{"formula": "HfVNb2N4", "sg": "P-6m2", "xc": "DFT (PBEsol)", "energy of formation [eV/atom]": -1.37}